Calculated properties

HSE06 run on MgSc2Zn in P4/mmm, tetragonal, neutral oxygen at an interstitial site (O(i)), 32-atom supercell, elemental reference states (remark: doubtful: it includes the strain energy of another functional's geometry) finished: formation energy = -4.9 eV
optB88-vdW run on La8Sn5P in I-4, tetragonal, neutral tin self-interstitial (Sn(i)), 28-atom supercell, elemental reference states (remark: doubtful: it includes the strain energy of another functional's geometry) finished: formation energy = 0.8 eV
HSE06 run on In2Al5As7 in Cm, monoclinic, neutral arsenic on the indium site (As(In)) (site 2 of 2), 42-atom supercell, elemental reference states (remark: doubtful: it includes the strain energy of another functional's geometry) finished: formation energy = 2.1 eV
HSE06 run on Ru5Rh4Pt in Pm, monoclinic, neutral ruthenium monovacancy (V(Ru)) (site 4 of 5), 40-atom supercell, elemental reference states (remark: doubtful: it includes the strain energy of another functional's geometry) finished: formation energy = 1.6 eV
r2SCAN+SOC run on Ti2PtAl3 in Cmmm, orthorhombic, neutral aluminum monovacancy (V(Al)) (next to 4 Al, 4 Pt and 4 Ti), 36-atom supercell, elemental reference states finished: formation energy = 2.1 eV
HSE06 run on Rh2PdSi2 in P4/mbm, tetragonal, neutral palladium monovacancy (V(Pd)), 30-atom supercell, elemental reference states (remark: doubtful: it includes the strain energy of another functional's geometry) finished: formation energy = 1.5 eV
r2SCAN+SOC run on La2Rh3Au in R-3m, rhombohedral, neutral rhodium on the lanthanum site (Rh(La)), 24-atom supercell, elemental reference states finished: formation energy = 2.1 eV
HSE06+D3(BJ) run on platinum sesquisulfide (Pt2S3) in R-3m, rhombohedral, neutral sulfur monovacancy (V(S)) (site 2 of 3), S-rich case, periodic cell with 30 atoms (remark: doubtful: it includes the strain energy of another functional's geometry) finished: formation energy = 2.7 eV
r2SCAN+SOC run on Sc3Zr in C2/m, neutral N interstitial, 32-atom cell, Sc-rich finished: formation energy = -4.0 eV
optB86b-vdW run on Zr2MoB6 in P6/mmm, hexagonal, neutral zirconium monovacancy (V(Zr)), 27-atom supercell, elemental reference states (remark: doubtful: it includes the strain energy of another functional's geometry) finished: formation energy = 3.8 eV
optB86b-vdW run on KIn2ClBr2 in I4/mmm, neutral Br vacancy, 30-atom cell, from the pure elements (remark: doubtful: it includes the strain energy of another functional's geometry) finished: formation energy = 3.2 eV
PBEsol run on Si6Ge5Sn in Pm, neutral Li interstitial, 24-atom cell, from the pure elements finished: formation energy = 0.0 eV
optB88-vdW run on CsCdN3O6 in R3, neutral H interstitial, 33-atom cell, from the pure elements (remark: doubtful: it includes the strain energy of another functional's geometry) finished: formation energy = 0.6 eV
HSE06 run on SrAg4In8 in C2/m, monoclinic, neutral hydrogen at an interstitial site (H(i)), 26-atom supercell, elemental reference states (remark: doubtful: it includes the strain energy of another functional's geometry) finished: formation energy = 0.8 eV
HSE06 run on Ti2PtNiSi2 in R3m, rhombohedral, neutral silicon monovacancy (V(Si)) (4-fold site), 24-atom supercell, elemental reference states (remark: doubtful: it includes the strain energy of another functional's geometry) finished: formation energy = 4.3 eV
PBEsol run on A-site-ordered spinel CuGaCr4S8, neutral copper self-interstitial (Cu(i)), 28-atom supercell, elemental reference states (remark: not the ground state) finished: formation energy = 1.2 eV
OFR2 run on Fe6CoNi in R-3m, neutral Ni-on-Fe antisite (next to 3 Co, 4 Fe and 1 Ni), 32-atom cell, from the pure elements (remark: doubtful: it includes the strain energy of another functional's geometry) finished: formation energy = 0.3 eV
r²SCAN run on KNa2NiO2 in I4/mmm, tetragonal, neutral nickel monovacancy (V(Ni)), 30-atom supercell, elemental reference states (remark: doubtful: the cells may be in different spin or electronic states, so their differences needn't come from the stated change) finished: formation energy = 0.3 eV
vdW-DF-C09 run on In4Al4As5Sb3 in Cm, neutral Sb-on-In antisite (site 3 of 4), 32-atom cell, from the pure elements (remark: doubtful: it includes the strain energy of another functional's geometry) finished: formation energy = 1.6 eV
PBEsol run on Ba3NbCr2O9 in P-3m1, trigonal, neutral niobium on the chromium site (Nb(Cr)), 30-atom supercell, elemental reference states finished: formation energy = -3.3 eV
r²SCAN run on Pd2Ni2AgIn5 in P3m1, trigonal, neutral nickel monovacancy (V(Ni)) (site 2 of 2), 30-atom supercell, elemental reference states finished: formation energy = 0.3 eV
HSE06 run on CuGePSe in R3m, rhombohedral, neutral phosphorus on the selenium site (P(Se)), 28-atom supercell, elemental reference states (remark: doubtful: it includes the strain energy of another functional's geometry) finished: formation energy = 1.1 eV
PBEsol run on Nb2CuCS2 in P3m1, trigonal, neutral copper on the niobium site (Cu(Nb)) (3-fold site), 24-atom supercell, elemental reference states finished: formation energy = 3.6 eV
r²SCAN run on MgNiSi in I4/mmm, neutral Si vacancy, 30-atom cell, from the pure elements finished: formation energy = 1.7 eV
OFR2 run on Ba3Se2Po in P-3m1, neutral Ba vacancy (next to 6 Se), 24-atom cell, from the pure elements (remark: doubtful: it includes the strain energy of another functional's geometry) finished: formation energy = 6.3 eV
PBEsol run on Y2PtAg in P4/mmm, tetragonal, neutral silver on the yttrium site (Ag(Y)), 32-atom supercell, elemental reference states finished: formation energy = 0.8 eV
HSE06 run on BaLaAl2O6 in Fm-3m, neutral La vacancy, 40-atom cell, from the pure elements (remark: doubtful: it includes the strain energy of another functional's geometry) finished: formation energy = 15.2 eV
r²SCAN run on CdZn4SeTe4 in Cm, monoclinic, neutral tellurium monovacancy (V(Te)) (site 4 of 4), 30-atom supercell, elemental reference states finished: formation energy = 3.3 eV
PET-OMat-S (machine-learned potential) run on orthorhombic iron disulfide, neutral sulfur monovacancy (V(S)), Fe-rich case, periodic cell with 24 atoms finished: formation energy = 1.8 eV
r²SCAN run on LiSr3TaO6 in R-3c, neutral Ta-on-Li antisite, 44-atom cell, from the pure elements (remark: doubtful: it includes the strain energy of another functional's geometry) finished: formation energy = 4.1 eV
r²SCAN run on Rh2Pd7 in P-31m, trigonal, neutral rhodium monovacancy (V(Rh)), Pd-rich case, periodic cell with 27 atoms finished: formation energy = 1.6 eV
PBEsol run on Zr4GaAl in P4/mcc, tetragonal, neutral aluminum monovacancy (V(Al)), 24-atom supercell, elemental reference states finished: formation energy = 2.3 eV